[DFT (r2SCAN)] amorphous multicomponent oxide with In, Ga and Zn cations in a mole ratio of 1:1:4, Zn atom (neighbours O at 1.99, 2.00, 2.07 and 2.16 Å; H at 1.87 Å; nearest metal Zn at 2.99 Å; 1.87 Å from the defect) at an O vacancy holding two H (charge +1; as two H on metals; the missing O was bonded to 2 In and 2 Zn; nearest metals Zn at 2.0 Å, In at 2.0 Å, Zn at 2.2 Å, In at 2.9 Å and Ga at 3.0 Å) (remark: a learned potential made the glass; the structure isn't a minimum in HSE06; the isotropic part lacks core polarization; this form is never the stable one in HSE06): a_iso(⁶⁷Zn) = -16.7 MHz, principal value of A(⁶⁷Zn) with the smallest magnitude = -5.6 MHz, ⁶⁷Zn hyperfine principal value (intermediate in magnitude) = -18.8 MHz, ⁶⁷Zn hyperfine principal value (largest in magnitude) = -25.7 MHz
[DFT (r2SCAN)] amorphous multicomponent oxide with In, Ga and Zn cations in a mole ratio of 1:1:2, Zn atom (neighbours O at 2.03, 2.06, 2.08, 2.14 and 2.48 Å; nearest metal Zn at 2.93 Å; 2.38 Å from the defect) at interstitial H (charge 0; as H on metal; nearest metals Zn at 1.8 Å, Zn at 2.4 Å, Zn at 2.4 Å, Zn at 2.7 Å and Zn at 3.1 Å) (remark: a learned potential made the glass; the isotropic part lacks core polarization; this form is never the stable one in HSE06): a_iso(⁶⁷Zn) = -11.0 MHz, principal value of A(⁶⁷Zn) with the smallest magnitude = -9.4 MHz, ⁶⁷Zn hyperfine principal value (intermediate in magnitude) = -11.5 MHz, ⁶⁷Zn hyperfine principal value (largest in magnitude) = -12.0 MHz
[LAK on r2SCAN geometries] amorphous multicomponent oxide with In, Ga and Zn cations in a mole ratio of 1:3:6, Zn atom (neighbours O at 1.91, 1.96, 1.98 and 2.01 Å; nearest metal Zn at 2.86 Å; 3.26 Å from the defect) at interstitial H (charge 0; as H on metal; nearest metals Ga at 1.8 Å, Ga at 2.5 Å, Zn at 2.7 Å, Zn at 3.1 Å and Zn at 3.3 Å) (remark: a learned potential made the glass; the isotropic part lacks core polarization; this form is never the stable one in HSE06): a_iso(⁶⁷Zn) = -9.1 MHz, principal value of A(⁶⁷Zn) with the smallest magnitude = -7.6 MHz, ⁶⁷Zn hyperfine principal value (intermediate in magnitude) = -9.2 MHz, ⁶⁷Zn hyperfine principal value (largest in magnitude) = -10.5 MHz
[HSE06 on r2SCAN geometries] low-density non-crystalline InGaZnO4 (mass density 4.75 g/cm³), Zn atom (neighbours O at 1.85, 1.88 and 1.89 Å; nearest metal Zn at 2.73 Å; 2.55 Å from the defect) at an O vacancy holding two H (charge +1; as H2; the missing O was bonded to 1 Ga and 2 Zn; nearest metals Ga at 1.8 Å, Zn at 2.6 Å, Zn at 2.8 Å, In at 3.1 Å and Ga at 3.7 Å) (remark: not checked against measurements; a learned potential made the glass; the structure isn't a minimum in HSE06; the isotropic part lacks core polarization; this form is never the stable one in HSE06): a_iso(⁶⁷Zn) = -0.3 MHz, principal value of A(⁶⁷Zn) with the smallest magnitude = -0.7 MHz, ⁶⁷Zn hyperfine principal value (intermediate in magnitude) = 2.2 MHz, ⁶⁷Zn hyperfine principal value (largest in magnitude) = -2.4 MHz
[HSE06 on r2SCAN geometries] amorphous Ga-Zn oxide (Ga:Zn = 1:1), Zn atom (neighbours O at 1.95, 1.95 and 2.05 Å; nearest metal Ga at 2.64 Å; 4.6 Å from the defect) at an O vacancy holding one H (charge 0; as H on metal; the missing O was bonded to 2 Ga and 2 Zn; nearest metals Zn at 1.9 Å, Zn at 2.0 Å, Ga at 2.4 Å, Ga at 2.4 Å and Zn at 3.1 Å) (remark: not checked against measurements; a learned potential made the glass; the isotropic part lacks core polarization; this form is never the stable one in HSE06): a_iso(⁶⁷Zn) = 199 MHz, principal value of A(⁶⁷Zn) with the smallest magnitude = 189 MHz, ⁶⁷Zn hyperfine principal value (intermediate in magnitude) = 190 MHz, ⁶⁷Zn hyperfine principal value (largest in magnitude) = 217 MHz
[HSE06 on r2SCAN geometries] non-crystalline In-Zn oxide of metal composition In:Zn = 1:1, Zn atom (neighbours O at 1.95, 1.97, 1.98 and 2.03 Å; H at 1.74 Å; nearest metal Zn at 2.92 Å; 1.74 Å from the defect) at interstitial H (charge 0; as H on metal; nearest metals Zn at 1.7 Å, Zn at 1.8 Å, In at 3.0 Å, In at 3.1 Å and Zn at 3.2 Å) (remark: a learned potential made the glass; the structure isn't a minimum in HSE06; the isotropic part lacks core polarization; this form is never the stable one in HSE06): a_iso(⁶⁷Zn) = -64.3 MHz, principal value of A(⁶⁷Zn) with the smallest magnitude = -49.8 MHz, ⁶⁷Zn hyperfine principal value (intermediate in magnitude) = -63.3 MHz, ⁶⁷Zn hyperfine principal value (largest in magnitude) = -79.9 MHz
[DFT (r2SCAN)] amorphous multicomponent oxide with In, Ga and Zn cations in a mole ratio of 1:2:1, Zn atom (neighbours O at 1.87, 1.93 and 1.93 Å; nearest metal Ga at 3.13 Å; 2.02 Å from the defect) at an O vacancy holding two H (charge +1; as H2; the missing O was bonded to 1 In, 1 Ga and 1 Zn; nearest metals Ga at 2.0 Å, Zn at 2.0 Å, In at 2.9 Å, Ga at 3.1 Å and Ga at 3.2 Å) (remark: not checked against measurements; a learned potential made the glass; the isotropic part lacks core polarization; this form is never the stable one in HSE06): a_iso(⁶⁷Zn) = 81.5 MHz, principal value of A(⁶⁷Zn) with the smallest magnitude = 74.3 MHz, ⁶⁷Zn hyperfine principal value (intermediate in magnitude) = 76.9 MHz, ⁶⁷Zn hyperfine principal value (largest in magnitude) = 93.2 MHz
[LAK on r2SCAN geometries] non-crystalline Ga-Zn oxide of metal composition Ga:Zn = 1:5, Zn atom (neighbours O at 1.88 and 1.92 Å; nearest metal Zn at 2.70 Å; 1.5 Å from the defect) with the most spin in its sphere at an O vacancy (charge +1; the missing O was bonded to 1 Ga and 2 Zn; nearest metals Zn at 1.5 Å, Zn at 1.8 Å, Ga at 2.9 Å, Zn at 3.0 Å and Zn at 3.5 Å) (remark: not checked against measurements; a learned potential made the glass; it may ionize in a larger cell; the isotropic part lacks core polarization; this form is never the stable one in HSE06): a_iso(⁶⁷Zn) = 481 MHz, principal value of A(⁶⁷Zn) with the smallest magnitude = 470 MHz, ⁶⁷Zn hyperfine principal value (intermediate in magnitude) = 472 MHz, ⁶⁷Zn hyperfine principal value (largest in magnitude) = 499 MHz
[HSE06 on r2SCAN geometries] non-crystalline Ga-Zn oxide of metal composition Ga:Zn = 1:2, Zn atom (neighbours O at 1.94, 1.99, 2.02 and 2.07 Å; nearest metal Ga at 3.00 Å; 3.81 Å from the defect) at interstitial H (charge 0; as H on metal; nearest metals Zn at 1.7 Å, Zn at 1.9 Å, Ga at 2.9 Å, Zn at 3.6 Å and Ga at 3.7 Å) (remark: a learned potential made the glass; the structure isn't a minimum in HSE06; the isotropic part lacks core polarization; this form is never the stable one in HSE06): a_iso(⁶⁷Zn) = -5.4 MHz, principal value of A(⁶⁷Zn) with the smallest magnitude = -4.5 MHz, ⁶⁷Zn hyperfine principal value (intermediate in magnitude) = -5.6 MHz, ⁶⁷Zn hyperfine principal value (largest in magnitude) = -6.0 MHz
[DFT (r2SCAN)] amorphous multicomponent oxide with In, Ga and Zn cations in a mole ratio of 2:3:1, Zn atom (neighbours O at 1.95, 2.00, 2.01 and 2.03 Å; nearest metal Zn at 2.71 Å; 4.12 Å from the defect) at an O vacancy (charge +1; the missing O was bonded to 1 In and 2 Ga; nearest metals Ga at 1.8 Å, In at 2.1 Å, Ga at 2.6 Å, Ga at 3.4 Å and Ga at 3.7 Å) (remark: not checked against measurements; a learned potential made the glass; the isotropic part lacks core polarization; this form is never the stable one in HSE06): a_iso(⁶⁷Zn) = 13.1 MHz, principal value of A(⁶⁷Zn) with the smallest magnitude = 12.8 MHz, ⁶⁷Zn hyperfine principal value (intermediate in magnitude) = 12.8 MHz, ⁶⁷Zn hyperfine principal value (largest in magnitude) = 13.7 MHz
[HSE06 on r2SCAN geometries] non-crystalline Ga-Zn oxide of metal composition Ga:Zn = 2:1, Zn atom (neighbours O at 1.95, 1.96, 2.03 and 2.46 Å; nearest metal Zn at 3.01 Å; 2.07 Å from the defect) at an O vacancy holding one H (charge 0; as H on metal; the missing O was bonded to 2 Ga and 2 Zn; nearest metals Ga at 1.9 Å, Zn at 2.1 Å, Ga at 2.1 Å, Zn at 3.2 Å and Ga at 3.2 Å) (remark: not checked against measurements; a learned potential made the glass; the isotropic part lacks core polarization; this form is never the stable one in HSE06): a_iso(⁶⁷Zn) = 50.9 MHz, principal value of A(⁶⁷Zn) with the smallest magnitude = 47.9 MHz, ⁶⁷Zn hyperfine principal value (intermediate in magnitude) = 48.1 MHz, ⁶⁷Zn hyperfine principal value (largest in magnitude) = 56.7 MHz
[DFT (r2SCAN)] amorphous multicomponent oxide with In, Ga and Zn cations in a mole ratio of 4:2:3, Zn atom (neighbours O at 1.97, 1.98, 2.15 and 2.20 Å; nearest metal In at 3.06 Å; 2.03 Å from the defect) at an O vacancy (charge +1; the missing O was bonded to 3 In and 1 Zn; nearest metals Zn at 2.0 Å, In at 2.1 Å, In at 2.6 Å, In at 3.1 Å and Zn at 3.6 Å) (remark: not checked against measurements; a learned potential made the glass; it may ionize in a larger cell; the isotropic part lacks core polarization; this form is never the stable one in HSE06): a_iso(⁶⁷Zn) = 79.9 MHz, principal value of A(⁶⁷Zn) with the smallest magnitude = 77.5 MHz, ⁶⁷Zn hyperfine principal value (intermediate in magnitude) = 78.4 MHz, ⁶⁷Zn hyperfine principal value (largest in magnitude) = 83.8 MHz
[HSE06 on r2SCAN geometries] non-crystalline In-Zn oxide of metal composition In:Zn = 1:5, Zn atom (neighbours O at 1.89, 1.94 and 1.97 Å; nearest metal Zn at 3.00 Å; 2.28 Å from the defect) at an O vacancy (charge +1; the missing O was bonded to 1 In and 3 Zn; nearest metals Zn at 2.0 Å, In at 2.0 Å, Zn at 2.3 Å, Zn at 2.4 Å and Zn at 3.6 Å) (remark: not checked against measurements; a learned potential made the glass; the isotropic part lacks core polarization; this form is never the stable one in HSE06): a_iso(⁶⁷Zn) = 25.8 MHz, principal value of A(⁶⁷Zn) with the smallest magnitude = 22.9 MHz, ⁶⁷Zn hyperfine principal value (intermediate in magnitude) = 23.6 MHz, ⁶⁷Zn hyperfine principal value (largest in magnitude) = 30.9 MHz
[HSE06 on r2SCAN geometries] amorphous In-Zn oxide (In:Zn = 1:3), Zn atom (neighbours O at 1.92, 1.96, 1.99 and 2.04 Å; nearest metal Zn at 2.62 Å; 2.15 Å from the defect) at an O vacancy (charge +1; the missing O was bonded to 1 In and 3 Zn; nearest metals In at 1.9 Å, Zn at 2.2 Å, Zn at 2.5 Å, Zn at 2.5 Å and In at 3.3 Å) (remark: not checked against measurements; a learned potential made the glass; it may ionize in a larger cell; the isotropic part lacks core polarization; this form is never the stable one in HSE06): a_iso(⁶⁷Zn) = 14.3 MHz, principal value of A(⁶⁷Zn) with the smallest magnitude = 11.4 MHz, ⁶⁷Zn hyperfine principal value (intermediate in magnitude) = 14.4 MHz, ⁶⁷Zn hyperfine principal value (largest in magnitude) = 17.2 MHz